DFT results

Compound; Symmetry; Case; Method; Electronic density of states near the Fermi level (within about 0.4 eV) [states/eV per atom]; Spin polarization near EF [%]; Largest local magnetic moment (spin contribution) [Bohr magnetons]
Mn-Co-Rh-Zn compound Mn₂CoRhZn₄; #123; periodic 2/2 multilayer; AM05; 0.661; -46.36; 3.539